Calculated properties

Si(110), with one H on each top Si atom, then modified (added HCl: 2.4 per nm²), recoil ejection of H from the surface, kick along the outward normal to the H atom, which has 1 H-Si bond to the surface and is outermost, 1.25 nm² cell at 0 K
functional: r2SCAN
remark: Bader's method divides the host's own bonds unreliably
average net atomic charge (Bader) per Si atom bonded to it before the recoil is applied: 1.80 e